First-principles data

Mg$_3$Hg$_3$Se$_4$Te$_2$ [P3m1], at a pressure of 3 GPa / PBEsol / V/N 28 A^3/atom